Computed values

4-layer MoSe2 slab with stacking order AbA BcB CaC AbA, registry given bottom first, anions in caps, symmetric dual-gate FET doping, electronic T = 300 K, frozen ions by rev-vdW-DF2 (remark: not checked against measurements) -> layer-resolved carrier fraction (layer 1 from the bottom, ne = 0.3×10¹³ cm⁻²) 0.30, layer-resolved carrier fraction (layer 2 from the bottom, ne = 0.3×10¹³ cm⁻²) 0.41, layer-resolved carrier fraction (layer 3 from the bottom, ne = 0.3×10¹³ cm⁻²) 0.23, layer-resolved carrier fraction (layer 4 from the bottom, ne = 0.3×10¹³ cm⁻²) 0.06, layer-resolved carrier fraction (layer 1 from the bottom, ne = 1×10¹³ cm⁻²) 0.29, layer-resolved carrier fraction (layer 2 from the bottom, ne = 1×10¹³ cm⁻²) 0.38
a parallel bilayer of MoSi2N4 in AbBcBbA BcCaCcB stacking, sites lettered from the bottom, anions in capitals, doped by two symmetric gates, carriers at 300 K, atoms held fixed by rev-vdW-DF2 (remark: not checked against measurements) -> layer-resolved carrier fraction (layer 1 from the bottom, ne = 0.3×10¹³ cm⁻²) 0.05, layer-resolved carrier fraction (layer 2 from the bottom, ne = 0.3×10¹³ cm⁻²) 0.95, layer-resolved carrier fraction (layer 1 from the bottom, ne = 1×10¹³ cm⁻²) 0.25, layer-resolved carrier fraction (layer 2 from the bottom, ne = 1×10¹³ cm⁻²) 0.75, layer-resolved carrier fraction (layer 1 from the bottom, ne = 3×10¹³ cm⁻²) 0.40, layer-resolved carrier fraction (layer 2 from the bottom, ne = 3×10¹³ cm⁻²) 0.60
a 4-layer stack of InSe in AbbA BccB CaaC AbbA stacking, sites lettered from the bottom, anions in capitals, doped by two symmetric gates, carriers at 300 K, atoms held fixed by LDA (remark: not checked against measurements) -> layer-resolved carrier fraction (layer 1 from the bottom, ne = 0.3×10¹³ cm⁻²) 0.21, layer-resolved carrier fraction (layer 2 from the bottom, ne = 0.3×10¹³ cm⁻²) 0.26, layer-resolved carrier fraction (layer 3 from the bottom, ne = 0.3×10¹³ cm⁻²) 0.27, layer-resolved carrier fraction (layer 4 from the bottom, ne = 0.3×10¹³ cm⁻²) 0.25, layer-resolved carrier fraction (layer 1 from the bottom, ne = 1×10¹³ cm⁻²) 0.22, layer-resolved carrier fraction (layer 2 from the bottom, ne = 1×10¹³ cm⁻²) 0.26
3R-stacked bilayer MoS2 (AbA BcB), registry given bottom first, anions in caps, symmetric dual-gate FET doping, electronic T = 300 K, frozen ions by r2SCAN+rVV10 (remark: not checked against measurements) -> layer-resolved carrier fraction (layer 1 from the bottom, ne = 0.3×10¹³ cm⁻²) 0.77, layer-resolved carrier fraction (layer 2 from the bottom, ne = 0.3×10¹³ cm⁻²) 0.23, layer-resolved carrier fraction (layer 1 from the bottom, ne = 1×10¹³ cm⁻²) 0.65, layer-resolved carrier fraction (layer 2 from the bottom, ne = 1×10¹³ cm⁻²) 0.35, layer-resolved carrier fraction (layer 1 from the bottom, ne = 3×10¹³ cm⁻²) 0.57, layer-resolved carrier fraction (layer 2 from the bottom, ne = 3×10¹³ cm⁻²) 0.43
bilayer α-In2Se3 with AbBcA BaCcB stacking (tetrahedral sides facing away from each other), registry given bottom first, anions in caps, symmetric dual-gate FET doping, electronic T = 300 K, frozen ions by rev-vdW-DF2 with spin-orbit coupling (remark: not checked against measurements) -> layer-resolved carrier fraction (layer 1 from the bottom, ne = 0.3×10¹³ cm⁻²) 0.48, layer-resolved carrier fraction (layer 2 from the bottom, ne = 0.3×10¹³ cm⁻²) 0.52, layer-resolved carrier fraction (layer 1 from the bottom, ne = 1×10¹³ cm⁻²) 0.48, layer-resolved carrier fraction (layer 2 from the bottom, ne = 1×10¹³ cm⁻²) 0.52, layer-resolved carrier fraction (layer 1 from the bottom, ne = 3×10¹³ cm⁻²) 0.49, layer-resolved carrier fraction (layer 2 from the bottom, ne = 3×10¹³ cm⁻²) 0.51
parallel-stacked bilayer H-MoTe2 (AbA BcB), registry given bottom first, anions in caps, symmetric dual-gate FET doping, electronic T = 300 K, frozen ions by rev-vdW-DF2 (remark: not checked against measurements) -> layer-resolved carrier fraction (layer 1 from the bottom, ne = 0.3×10¹³ cm⁻²) 0.61, layer-resolved carrier fraction (layer 2 from the bottom, ne = 0.3×10¹³ cm⁻²) 0.39, layer-resolved carrier fraction (layer 1 from the bottom, ne = 1×10¹³ cm⁻²) 0.60, layer-resolved carrier fraction (layer 2 from the bottom, ne = 1×10¹³ cm⁻²) 0.40, layer-resolved carrier fraction (layer 1 from the bottom, ne = 3×10¹³ cm⁻²) 0.58, layer-resolved carrier fraction (layer 2 from the bottom, ne = 3×10¹³ cm⁻²) 0.42